Simulation summary

According to HSE06 with spin–orbit coupling, ZnS0.375Te0.625/InP on InP(110) (remark: this method failed a lab check: barrier for electrons) has an electron barrier from the first layer into the second of -0.524 eV.
At the HSE06 with spin–orbit coupling level, a Ge/Zn0.3125Mg0.6875S0.6875Se0.3125 heterostructure on a (110) Ge substrate (remark: this method failed a lab check: barrier for electrons) shows an electron barrier from the first layer into the second of 0.258 eV.
According to HSE06 with spin–orbit coupling, an In0.5625Al0.4375As0.1875P0.8125/InxGa1−xAs (x = 0.5) heterostructure on a (001) InP substrate has an electron barrier from the first layer into the second of -0.761 eV, a hole barrier from the first layer into the second of -0.455 eV, a calculated first layer's gap of 1.868 eV and a calculated second layer's gap of 0.652 eV.
According to HSE06 with spin–orbit coupling, a Si0.59375Ge0.28125Sn0.125/Ge heterostructure on a (001) Si0.25Ge0.75 substrate has an electron barrier from the first layer into the second of 0.208 eV, a hole barrier from the first layer into the second of -0.326 eV, a calculated first layer's gap of 0.822 eV and a calculated second layer's gap of 0.704 eV.
At the HSE06 with spin–orbit coupling level, an In0.125Al0.4375Ga0.4375As0.125P0.875/In0.25Ga0.75P0.6875Sb0.3125 heterostructure on a (001) GaAs substrate shows an electron barrier from the first layer into the second of 0.232 eV, a hole barrier from the first layer into the second of -0.815 eV, a calculated first layer's gap of 1.872 eV and a calculated second layer's gap of 1.289 eV.
At the HSE06 with spin–orbit coupling level, Hg0.25Zn0.75S0.125Te0.875/ZnTe on GaSb(001) shows an electron barrier from the first layer into the second of 0.670 eV, a hole barrier from the first layer into the second of 0.058 eV, a calculated first layer's gap of 1.231 eV and a calculated second layer's gap of 1.959 eV.
At the HSE06 with spin–orbit coupling level, a HgxZn1−xSe (x = 0.125)/HgxZn1−xS (x = 0.625) heterostructure on a (001) GaAs substrate shows an electron barrier from the first layer into the second of -0.912 eV, a hole barrier from the first layer into the second of 0.280 eV, a calculated first layer's gap of 1.847 eV and a calculated second layer's gap of 1.215 eV.
At the HSE06 with spin–orbit coupling level, Si0.90625Sn0.09375/Ge on Si0.25Ge0.75(001) shows an electron barrier from the first layer into the second of 0.540 eV, a hole barrier from the first layer into the second of -0.543 eV and a calculated second layer's gap of 0.704 eV.
At the HSE06 with spin–orbit coupling level, an In0.4375Al0.0625Ga0.5As/InxAl1−xAs (x = 0.4375) heterostructure on a (110) InP substrate shows an electron barrier from the first layer into the second of 0.498 eV, a hole barrier from the first layer into the second of 0.275 eV, a calculated first layer's gap of 0.724 eV and a calculated second layer's gap of 1.497 eV.
According to a dielectric-dependent hybrid with spin–orbit coupling, a β-(AlxGa1−x)2O3 (x = 0.25)/β-Al1.25In0.25Ga0.5O3 heterostructure on a (−201) β-Ga2O3 substrate has an electron barrier from the first layer into the second of 0.443 eV, a calculated first layer's gap of 5.409 eV and a calculated second layer's gap of 5.958 eV.
At the HSE06 with spin–orbit coupling level, an InAs1−xPx (x = 0.6875)/HgxCd1−xS (x = 0.0625) heterostructure on a (110) InP substrate (remark: this method failed a lab check: barrier for electrons) shows an electron barrier from the first layer into the second of -0.148 eV.
At the a dielectric-dependent hybrid with spin–orbit coupling level, a KTaxNb1−xO3 (x = 0.5)/PbTiO3 heterostructure on a (001) Sr0.5Pb0.5Sn0.75Ti0.25O3 substrate (remark: this method failed a lab check: barrier for electrons) shows an electron barrier from the first layer into the second of 0.161 eV.
According to HSE06 with spin–orbit coupling, Al0.75Ga0.25As0.25Sb0.75/AlAs0.625P0.0625Sb0.3125 on InP(001) has an electron barrier from the first layer into the second of -0.232 eV, a hole barrier from the first layer into the second of 0.513 eV, a calculated first layer's gap of 1.237 eV and a calculated second layer's gap of 1.518 eV.
At the HSE06 with spin–orbit coupling level, a GaAs1−xPx (x = 0.625)/Al0.3125Ga0.6875As0.1875P0.8125 heterostructure on a (001) GaP substrate shows an electron barrier from the first layer into the second of -0.184 eV, a hole barrier from the first layer into the second of 0.340 eV, a calculated first layer's gap of 1.890 eV and a calculated second layer's gap of 2.045 eV.
According to HSE06 with spin–orbit coupling, a GaAs/In0.125Al0.875As0.6875P0.3125 heterostructure on a (001) GaAs substrate has an electron barrier from the first layer into the second of 0.066 eV, a hole barrier from the first layer into the second of 0.617 eV, a calculated first layer's gap of 1.304 eV and a calculated second layer's gap of 1.988 eV.
At the HSE06 with spin–orbit coupling level, a ZnTe/CdS1−xSex (x = 0.9375) heterostructure on a (001) ZnTe substrate shows an electron barrier from the first layer into the second of -1.376 eV, a hole barrier from the first layer into the second of 0.800 eV, a calculated first layer's gap of 1.989 eV and a calculated second layer's gap of 1.413 eV.